Pt (Fm-3m, cubic), vacancy-trapped argon, nearest neighbors of Ar: 12 Pt / r2SCAN (remark: run without spin, though r2SCAN would give the crystal moments; rough, from a coarse k-mesh) / relaxation volume: 6.7 Å³
O interstitial (O_i) near the interface, m-HfO2(001) on a-SiO2, in monoclinic HfO2, 0.1 Å from interface 1, bonded to 1 O in the +2 charge state and to 2 Si in the -2 charge state / TASK (remark: one site in one model; includes a wider rearrangement of the stack; the defect moves or rebonds away from this site; not converged with the cell's size; its depth differs with its charge; the same calculation in HSE06 missed its lab check) / transition level above valence band of monoclinic HfO2 (+2/-1): 1.45 eV
In-Ga-O in the amorphous phase (In:Ga at. ratio 3:1), In atom (bonded to 6 O; 3.76 Å from the defect) at an O vacancy (charge 0; the missing O was bonded to 2 In and 1 Ga; nearest metals In at 1.6 Å, Ga at 1.6 Å, In at 2.3 Å, In at 3.2 Å and Ga at 3.5 Å) / r2SCAN (remark: not checked against measurements; a learned potential made the glass; with the core hole its sign may differ) / initial-state In 1s binding-energy shift (relative to its element's mean in the defect-free film): 0.20 eV / initial-state In 1s binding-energy shift (relative to the same atom without the defect): 0.08 eV
Ti2AlN (titanium aluminum nitride) (P63/mmc, hexagonal), vacancy-mediated Mg diffusion, substitutional on the Al site, paired with V_Al / r2SCAN / magnetic moment of Mg (in the lowest state): 0 μB / relaxation volume (in the lowest state): 5.1 Å³ / shortest Mg-Ti distance (in the lowest state): 2.86 Å / shortest Mg-Al distance (in the lowest state): 2.97 Å
adsorbed Si3H8 on the mixed Co/Si-terminated (100) surface of CoSi with an ethylcyclopentadienyl (EtCp) precoverage of 1.9 per nm², supercell area of 1.56 nm² / RPBE//rev-vdW-DF2 (remark: the same calculation in rev-vdW-DF2 missed its lab check on clean surfaces; it may split as it lands; an adsorbate has partly split; an adsorbed state may be short-lived; the clean surface's cell may differ in width) / change in adsorption energy from the clean surface (positive if weaker): 0.85 eV
an N vacancy near the interface of SiO2 on the polar faces of GaN, 3.2 Å into the GaN from interface 2, the N face, (000-1), of GaN against SiO2, at a site bonded to 4 Ga / TASK (remark: one site in one model; shallow levels aren't counted) / stable charge with the Fermi level at the VBM of GaN: 3 e / stable charge with the Fermi level at the CBM of GaN: -1 e
H-covered AlN(0001), reaction Ga(C2H5)3(g) + H* → Ga(C2H5)2* + C2H6(g) (exchange with a surface group; the molecule's C atom bonds to the surface group's H atom, and the rest of the molecule stays on the surface) at a surface Al atom, H on three top atoms in four, 1.00 nm² cell / rev-vdW-DF2//r2SCAN+rVV10 (remark: not checked against measurements; other bonds change too) / reaction energy (from the separated reactants to the separated products): -2.36 eV / reaction energy (from the separated reactants to the adsorbed products, before desorption): -2.89 eV / desorption energy of the gaseous product: 0.53 eV
β-Si3N4(0001) with 6.0 NH2/nm² and 6.0 NH/nm², band of the C-H stretch of CH bonded to two C and Ru (4 modes per cell) at the reacting site after the step N-H* + Ru(EtCp)(dmpd) → N-Ru(EtCp)* + Hdmpd (dmpd = 2,4-dimethylpentadienyl), 1.5 nm² surface cell / r2SCAN+rVV10 (remark: not checked against measurements; the product may have lower forms) / infrared intensity (per cell, field normal to the surface): 2.8 km/mol
c-Si, defect pair of a substitutional S atom and a substitutional Zn atom (SSi–ZnSi), net magnetization 1 μB (q = +1), 0 μB (q = 0) / HISS + one-dimensional multiphonon theory with HSE06 coupling (remark: such values missed their lab check badly, and real capture can be far faster) / direct multiphonon capture cross-section at 300 K (hole capture at charge 0): 6.2e-14 cm²
hexagonal GaN, defect pair of a Be atom occupying a Ga lattice site and an In atom occupying a Ga lattice site (BeGa–InGa), charge 0, spin 1/2, about C1 symmetry, nucleus: N with 4 Ga at 1.95 Å, 2.99 Å from the atom with the most spin / DD-PBE0 on HSE06 geometries / isotropic ¹⁴N hyperfine coupling a: 3.89 MHz / axial ¹⁴N hyperfine coupling b (A∥ = a + 2b): 2.72 MHz / quadrupole coupling eQVzz/h of ¹⁴N: 0.26 MHz / net spin on the atom (in its Voronoi cell): 0.048 electrons
reaction Ru(C6H6)(chd)* → Ru(cyclo[CH2CHCHCHCHCH])(C6H6)* + H* on Al-terminated RuAl(100) precovered with 22.3 Ru per nm², 1.61 nm² cell, chd: 1,3-cyclohexadiene / RPBE//rev-vdW-DF2 (remark: the barrier may be far too high, as the path may not begin at the reactant's lowest pose; the saddle has no imaginary mode on a rigid slab; the program warned about an electronic state; the search may have missed a lower arrangement of the layer; DFT didn't follow the whole path; it binds differently on the clean surface) / energy of the transition state less that on the clean surface, both relative to the gas: -3.82 eV
Si2N2O (Cmc21), N on O's site, net spin 1 μB at charge 0 and 0 μB at charge -1 / DD-r2SCAN (remark: such values missed their lab check) / relaxation energy (charge 0, from the geometry of charge -1): 1.14 eV / Huang Rhys factor (charge 0, from the geometry of charge -1): 17 / effective phonon energy (charge 0, along the 0/-1 configuration coordinate): 60 meV / relaxation energy (charge -1, from the geometry of charge 0): 1.17 eV / Huang Rhys factor (charge -1, from the geometry of charge 0): 17 / effective phonon energy (charge -1, along the 0/-1 configuration coordinate): 60 meV
hydroxyl-covered (0001) face of alpha-Al2O3 bearing 15.3 bridged OH groups per square nanometre, Si atom (in a molecule with no bond to the surface; bonded to 2 N and 2 C) of intact adsorbed SiMe2(NMe2)2, surface concentration Γ = 0.73 nm⁻² / HSE06 ΔSCF on r2SCAN+rVV10 geometries (remark: its lab check passed, but had no case like this) / core-level Si 2p3/2 binding energy (from the vacuum level of the adsorbate-free surface, calibrated to one measured line): 105.58 eV
bare monoclinic HfO2(-111), one impact of a neutral 25 eV He atom, incident along the normal, on a line that passes 0.80 Å from O 1.2 Å below the top and 1.59 Å from Hf 1.2 Å below the top, slab at 0 K / r2SCAN molecular dynamics (remark: the total energy wasn't well conserved; one trajectory, not a mean) / kinetic energy of the atoms that stay (at the run's end, after 333 fs): 8.01 eV / gain in potential energy (at the run's end, after 333 fs): 10.16 eV / energy carried off by the damping that stands for the surrounding solid (at the run's end, after 333 fs): 7.73 eV
reaction Ni(tmeda)Cl2(g) + CH3CH2OH(g) → Ni(s) + tmeda(g) + CH3CHO(g) + 2 HCl(g), tmeda: tetramethylethylenediamine / CCSD(T) with measured sublimation enthalpies / reaction enthalpy at 298 K: 2.22 eV
hydroxylated (0001) slab of hexagonal La2O3 bearing 10.0 OH per square nanometer of surface, reaction O-H* + O-Zr(C5H5)(NMe2)2* → (O)2Zr(C5H5)(NMe2)* + HNMe2 (later ligand exchange; following O-H* + ZrCp(NMe2)3 → O-Zr(C5H5)(NMe2)2* + HNMe2; the grafted Zr is bonded to one O and one OH of the surface), 1.20 nm² supercell / ωB97M-V//r2SCAN+rVV10 (remark: r2SCAN+rVV10 missed its lab check on barriers; may be largely strain; other bonds change too) / activation barrier (from the start of the path): 0.32 eV / reverse barrier (from the adsorbed products): 0.46 eV